First-principles data

WBO4 (I-4) by DFT-r2SCAN → length of lattice vector c 6.179 angstrom, density 4.553 g cm⁻³, mean NN distance 1.521 angstrom, mean W–neighbor distance (4 nearest neighbors) 1.830 angstrom